Simulation summary

gaseous GeMe2(OH)2, name: dihydroxydimethylgermane / binary-encounter-Bethe (BEB) theory on Hartree-Fock orbitals with an ωB97M-V threshold (remark: not checked against measurements) / total electron impact ionisation cross-section at 12 eV 0.178 Å² / total electron impact ionisation cross-section at 15 eV 0.835 Å² / total electron impact ionisation cross-section at 20 eV 3.36 Å² / total electron impact ionisation cross-section at 30 eV 7.38 Å² / total electron impact ionisation cross-section at 50 eV 11.0 Å² / total electron impact ionisation cross-section at 70 eV 11.9 Å²
polar orthorhombic (Pca21) ZrO2 with Al on 12.5% of the cation sites and Nb on 12.5% of the cation sites, stress-free, one quasi-random Zr24Al4Nb4O64 cell, single domain, axis 1 the long one and 3 along the polarization as counted from fluorite / r²SCAN+rVV10 (remark: not checked against measurements) / e33 piezoelectric coefficient -1.83 C/m2 / e31 piezoelectric coefficient -3.05 C/m2 / e32 piezoelectric coefficient -2.24 C/m2 / e15 piezoelectric coefficient -0.51 C/m2 / e24 piezoelectric coefficient 0.78 C/m2
acid dissociation [VO(H2O)5]²⁺ ⇌ [VO(OH)(H2O)4]⁺ + H⁺ in water / PBE0-D3(BJ)/SMD//B3LYP-D4 with no outer waters and a literature proton hydration energy (remark: the same calculation in ωB97M-V/SMD missed its lab check; the method's mean absolute error on like measurements is 4.1 log units) / −log Ka at 25 °C 0.7
clean Si0.5Ge0.5(001)-(2×1) at the in-plane lattice constant of Si (−2.0% strain), reaction AsH3(g) → AsH2* + H* (dissociative adsorption) at the two atoms of one dimer (bare Ge and bare Ge), 2.36 nm² cell / transition-state theory on r²SCAN+rVV10 (remark: this method missed its lab check on barriers; one random arrangement of the alloy) / log10[k(800 °C)/s⁻¹], starting from the adsorbed state 9.1 / log10[k(1000 °C)/s⁻¹], starting from the adsorbed state 9.7
bare Ru(0001) surface, C atom (in CH3; bonded to 3 H, and to 3 Ru of the surface) of reacted Hf(MeCp)2Me(OMe) (split into C13H17HfO (on Ru) and CH3 (on Ru)), coverage 0.63 per nm² / RPBE ΔSCF on r²SCAN+rVV10 geometries (remark: not checked against measurements; other products may be lower) / core-level C 1s binding-energy shift (relative to C bonded to 3 H and Hf in gaseous Hf(MeCp)2Me(OMe), after adding the adsorbate-free surface's work function) 1.02 eV
single gas-phase pair of neutral Rb and Zr atoms, lowest electronic state found, spin-unrestricted / scalar-relativistic r²SCAN / expectation value of S² at a separation of 0.7 Å 3.76 / expectation value of S² at a separation of 0.8 Å 3.76 / expectation value of S² at a separation of 0.9 Å 3.76 / expectation value of S² at a separation of 1 Å 3.76 / expectation value of S² at a separation of 1.1 Å 0.76 / expectation value of S² at a separation of 1.2 Å 0.75
amorphous In-Ga-Zn-O (In:Ga:Zn = 2:1:1), In atom (neighbours O at 2.18, 2.21, 2.27, 2.32, 2.34 and 2.45 Å; nearest metal Zn at 3.03 Å; 4.38 Å from the defect) at an O vacancy (charge +1; the missing O was bonded to 1 In and 2 Ga; nearest metals Ga at 1.8 Å, In at 2.0 Å, Ga at 2.2 Å, Zn at 3.4 Å and In at 3.6 Å) / LAK on r²SCAN geometries (remark: not checked against measurements; a learned potential made the glass; the isotropic part lacks core polarization; this form is never the stable one in HSE06) / isotropic hyperfine interaction with the indium-115 nucleus 104 MHz / ¹¹⁵In hyperfine interaction along the principal axis of weakest coupling 102 MHz / A_mid(¹¹⁵In) (hyperfine principal value of intermediate magnitude) 103 MHz / ¹¹⁵In hyperfine interaction along the principal axis of strongest coupling 106 MHz
reaction Ta(N(CH3)2)5(g) + 3/2 [Al(N(CH3)2)3]2(g) → Al3Ta(s) + 9/2 HN(CH3)2(g) + 19/2 CH3NCH2(g) + 5/2 H2(g) / RPBE//rev-vdW-DF2 (remark: this method missed its lab check, putting depositions too far uphill) / ΔEel for the reaction 10.63 eV / ΔG_rxn (200 °C, each gas at 1 bar) -1.62 eV / ΔG_rxn (300 °C, each gas at 1 bar) -3.88 eV / ΔG_rxn (400 °C, each gas at 1 bar) -6.13 eV
Si(001)-2x1 with a chemisorbed H layer, loss peak (mostly the Ge-H stretch of GeH2 bonded to two Si; the higher in wavenumber of 2 such) in the infrared difference spectrum (after less before, reacting groups only, field normal to the surface, 20 cm-1 line width) of the step H* + H* → H2(g) (with both atoms from the first of two neighbouring top atoms that aren't dimerised (SiH-H and GeH-H); each site atom also has an outer H), 2.4 nm² cell / r²SCAN+rVV10 (remark: not checked against measurements; this method's intensities are noisy on Si and Ge, and weak ones by twofold or more; the product may have lower forms) / integrated IR intensity of a single line as high as the loss peak, per cell 9.4 km/mol
amorphous In-Ga-Zn-O (In:Ga:Zn = 3:2:1), In atom (bonded to 6 O; 3.74 Å from the defect) at an O vacancy holding one H (charge -1; as H on metal; the missing O was bonded to 2 In, 1 Ga and 1 Zn; nearest metals Ga at 2.1 Å, In at 2.1 Å, Zn at 2.4 Å, In at 2.5 Å and In at 3.6 Å) / r²SCAN (remark: not checked against measurements; a learned potential made the glass; metals trap two of the electrons, and in HSE06 such forms are almost never as stable as charge +1; includes a lasting rearrangement of the glass; without the cell's charged background, about 0.2 eV higher per unit of positive charge; with the core hole its sign may differ) / In 1s BE shift (initial state only) vs. mean In BE of the defect-free film -0.50 eV / initial-state ΔBE(In 1s) vs. the same atom without the defect -0.17 eV
amorphous HfO2 with 6.7 OH per nm², reaction [C4H9O3P]H* + MoCl5 → [C4H9O3P]MoCl4* + HCl at a full inhibitor layer of butylphosphonic acid (bound by BuPO3H2 + OH* → PC4H10O3* + H2O; 3.3 per nm²), less one molecule per cell,, 1.19 nm² cell / HSE06-D3(BJ)//r²SCAN+rVV10 (remark: not checked against measurements; one patch of a glass that a learned potential made) / reaction energy from the separated reactants to the separated products -0.42 eV
elementary step Ta(NH2)Br2* → Ta(HBr)(NH)Br* on the N termination of ε-TaN(10-11) / harmonic transition-state theory on rev-vdW-DF2 (remark: this method missed its lab check on barriers; only an estimate, as no saddle converged) / log10(k1/s⁻¹), forward step, T = 200 °C -1.3 / log10(k1/s⁻¹), forward step, T = 300 °C 1.4 / log10(k1/s⁻¹), forward step, T = 400 °C 3.2 / log10 kb(300 °C) in s⁻¹, backward reaction 13.1
β-gallia, substitutional phosphorus impurity at the oxygen site, charge +2, spin 1/2, on the O site with 3 Ga at a mean 1.91 Å, about C1 symmetry, nucleus: P with 1 O at 1.64 Å and 2 Ga at 2.24 to 2.38 Å, part of the defect and with the most spin / HSE (remark: this charge is never the stable one; the isotropic part lacks core polarization) / weakest principal phosphorus-31 hyperfine coupling -61.2 MHz / intermediate-magnitude principal value of the ³¹P hyperfine tensor -74.9 MHz / ³¹P principal hyperfine coupling constant (largest in magnitude) 666 MHz
pristine Pt(111), reaction SiMe3(NMe2) → SiMe3* + NMe2* (SiMe3(NMe2) = (dimethylamino)trimethylsilane), 1.07 nm² cell / r²SCAN+rVV10 (remark: this method missed its lab check on barriers; its electronic state is in doubt) / activation barrier relative to the adsorbed state 0.98 eV / apparent activation energy relative to the separated reactants -0.57 eV
aqueous species Bi(NH3)(OH)(H2O)5²⁺, distorted pentagonal bipyramidal, singlet / B3LYP-D4/C-PCM with no outer waters / largest harmonic vibrational wave number ν̃ 3846 cm^-1
gas-phase dissociative ionization e⁻ + WF5(NEt2) → WF4(NEt2)⁺ + F + 2 e⁻ / r²SCAN-D4//ωB97X-D3(BJ) (remark: not checked against measurements) / thermochemical threshold Eth(0 K) 12.07 eV
regular In-O bond near the a-Al2O3/a-In3GaZn2O8 interface, 3.3 Å into the amorphous In3GaZn2O8 from interface 2, total charge 0, reaction: In-O + H2 → In-H + H-O / RPBE (remark: one path at one site in one model; the bonds that change differ from those named; an end point may not be fully relaxed; not checked against measurements) / relative energy of the initial state (zero: separated neutral site and H2 gas molecule) 0.88 eV
the reaction SiClI2* → SiI2* + Cl* on Si-terminated TiSi(210) (axes b < c < a) / optB88-vdW//rev-vdW-DF2 (remark: the same calculation in rev-vdW-DF2 missed its lab check; only an estimate, as no saddle converged) / intrinsic activation energy of the surface step, from the adsorbed reactant 0.00 eV
Zn in place of one Cu atom 4.1 Å below the Cu(111) surface / rev-vdW-DF2 (remark: this method missed its lab check on pure metals) / substitution energy E_sub (Zn on the Cu site, elemental solid reference states) -0.21 eV
w-aluminium nitride, substitutional cobalt impurity at the aluminum site, neutral, 4 unpaired electrons, 1e20 defects/cm³ / HSE06 (partly with r²SCAN force constants) + T-matrix and Boltzmann transport (remark: the same calculation in r2SCAN missed its lab check; leaves out scattering by the defect's spin or reorientation) / mean rate of pure mass-difference scattering of phonons by defects at 2 THz 0.18 ns⁻¹ / mean rate of pure mass-difference scattering of phonons by defects at 3 THz 1.1 ns⁻¹ / mean rate of pure mass-difference scattering of phonons by defects at 4 THz 4.9 ns⁻¹ / mean rate of pure mass-difference scattering of phonons by defects at 6 THz 74 ns⁻¹ / mean rate of pure mass-difference scattering of phonons by defects at 8 THz 54 ns⁻¹ / mean rate of pure mass-difference scattering of phonons by defects at 12 THz 45 ns⁻¹
F on O's site in amorphous In-Ga-Zn oxide (In:Ga:Zn = 5:1:6), at an O site originally bonded to Zn at 1.91 Å, Zn at 1.93 Å, Zn at 1.94 Å, Zn at 1.98 Å, Fermi level at the conduction band minimum, against ½F2 and ½O2 / HSE (remark: a learned potential made the glass; not checked against measurements; one site in one model; in a larger cell the conduction band may take its electrons) / formation energy at charge -1 0.11 eV
gaseous AlCl3(C2H4)⁻, doublet, anion of: trichloro(ethylene)aluminium / ωB97X-D3(BJ) / net Hirshfeld charge on the Al atom 0.36 e / Hirshfeld charge per Cl atom -0.34 e / Hirshfeld charge of the ethene ligand -0.35 e / Al Hirshfeld spin population 0.07 / unpaired spin population on each chlorine from Hirshfeld analysis 0.01 / Hirshfeld spin population on the ethylene ligand 0.91
(2×1)-reconstructed Si(100) with each dimer atom capped by a single Cl compared with amorphous SiO2 bearing 4.1 OH/nm², initial uptake of HfCl4 after the inhibitor (dimethylamino)trimethylsilane (100 Pa; a full layer wherever it stays), precursor at 10 Pa / transition-state theory on optB88-vdW//r²SCAN+rVV10 (no better than guessing on published processes) (remark: r2SCAN+rVV10 missed its lab check on sticking probabilities; first steps on ideal surfaces, not a film's selectivity; one patch of a glass that a learned potential made; the limits are for a further step that takes 1 s or no time; the slab has a lower form; this approach missed its lab check on selectivity; uptake on Cl-terminated Si is rough; uptake on SiO2 may be too high) / lower bound on log10 of the ratio of the uptake rate on Cl-terminated Si to that on SiO2 at 150 °C -24.8 / lower bound on log10 of the ratio of the uptake rate on Cl-terminated Si to that on SiO2 at 250 °C -22.2 / upper bound of log₁₀ of the uptake rate on chlorine-terminated silicon relative to SiO2 at 150 °C -14.8 / upper bound of log₁₀ of the uptake rate on chlorine-terminated silicon relative to SiO2 at 250 °C -11.9
platinum monosilicide (PtSi) in Pnma, platinum interstitial / PBEsol + dilute-defect thermodynamics (remark: not checked against measurements; the crystal distorts easily, so it may depend on the cell; may depend on the cell's size) / effective defect formation energy in the stoichiometric compound at low temperature 2.87 eV
C14 MoBe2 in P63/mmc, r2SCAN structure / HSE06 + Boltzmann transport with a constant mean free path (remark: not checked against measurements) / transverse orbital magnetoresistance Δρ/ρ at Bλ = 100 T nm (averaged over three axes) 3.3 % / transverse orbital magnetoresistance Δρ/ρ at Bλ = 1000 T nm (averaged over three axes) 75 % / longitudinal orbital magnetoresistance Δρ/ρ at Bℓ = 100 T nm, averaged over three axes 1.7 % / longitudinal orbital magnetoresistance Δρ/ρ at Bℓ = 1000 T nm, averaged over three axes 23 %
single gas-phase pair of neutral Co and As atoms, lowest electronic state found, head-on collision, by centre-of-mass energy / scalar-relativistic r²SCAN (remark: not checked against measurements) / classical turning point at 300 eV 0.782 angstrom / classical turning point at 1000 eV 0.555 angstrom / classical turning point at 3000 eV 0.3894 angstrom
NH2 adlayer on the Rh(111) surface, 1.01 nm² cell / r²SCAN+rVV10//rev-vdW-DF2 (remark: the slab's lower magnetic state isn't used) / average formation energy per adsorbed species at 1.0 per square nanometre, relative to NH3 and H2 in the gas phase -0.57 eV / average formation energy per adsorbed species at 4.0 per square nanometre, relative to NH3 and H2 in the gas phase -0.51 eV / average formation energy per adsorbed species at 6.0 per square nanometre, relative to NH3 and H2 in the gas phase -0.44 eV / average formation energy per adsorbed species at 7.9 per square nanometre, relative to NH3 and H2 in the gas phase -0.41 eV / average formation energy per adsorbed species at 11.9 per square nanometre, relative to NH3 and H2 in the gas phase -0.02 eV
CH3C(O)CHC(CH2)O adsorbed on Co/Si-terminated CoSi(100) / r²SCAN+rVV10//rev-vdW-DF2 (remark: the same calculation in rev-vdW-DF2 missed its lab check; the slab's lower magnetic state isn't used) / formation energy referenced to gas-phase CH4, H2O and H2 4.46 eV
Cu3Al in Pmmn, 0.2 at.% excess Cu, with the a axis shorter than b / RPBE + transition-state theory with r²SCAN vibrations (remark: the same calculation in r2SCAN missed its lab check on diffusion in compounds; leaves out a mechanism that could be faster; a lower path may exist) / Ea(Df.u., ∥ a, 300 °C) for net transport of whole formula units, non-tracer 2.11 eV / log10[Df.u. (cm² s⁻¹)] for net mass transport, not tracer diffusion, at 100 °C, ∥ a -27.0 / log10[Df.u. (cm² s⁻¹)] for net mass transport, not tracer diffusion, at 300 °C, ∥ a -17.8 / log10[Df.u. (cm² s⁻¹)] for net mass transport, not tracer diffusion, at 400 °C, ∥ a -15.1
the aqueous oxidation of the Si-H bond of Si(OSiH3)3-H (a cluster model of silicon's native oxide) by H2O2 with HF, 3 further explicit waters, etchant at 1 mol/L, its parts already together, multistep oxidation / ωB97M-V/SMD//B3LYP-D4 (remark: this method missed its lab check) / electronic energy of the entrance-channel complex relative to the separated-reactant asymptote -21.6 kJ mol⁻¹ / electronic energy of TS1 (Si–O bond formation and H transfer) relative to the separated reactants 20.9 kJ mol⁻¹ / electronic energy of the intermediate (IM, adduct) relative to the separated-reactant asymptote 11.6 kJ mol⁻¹ / electronic energy of the second transition state relative to the separated reactants (H-O forms, Si-H breaks, O-O breaks and H transfer) 72.4 kJ/mol / electronic energy change from the isolated reactants to the product complex -484.6 kJ mol⁻¹
polar orthorhombic (Pca21) HfO2 with Ba on 3.12% of the cation sites and compensating vacancies on 1.56% of the O sites, stress-free, one quasi-random Hf31BaO63 cell, single domain, axis 1 the long one and 3 along the polarization as counted from fluorite / DFT-LDA (remark: not checked against measurements) / piezoelectric tensor component d33 -2.7 pm/V / piezoelectric tensor component d31 -1.3 pm/V / piezoelectric tensor component d32 -2.7 pm/V / piezoelectric tensor component d15 -1.8 pm/V / piezoelectric tensor component d24 6.7 pm/V / effective thin-film piezoelectric constant d33,f, clamped in plane, along c -4.02 pm/V
h-BN-like AlN with 4.17% Y substitution on the cation sublattice, layers constrained to be planar, stress-free, one quasi-random Al46Y2N48 cell / DFT-LDA (remark: not checked against measurements) / energy relative to the wurtzite-type (B4) structure 181.6 meV per formula unit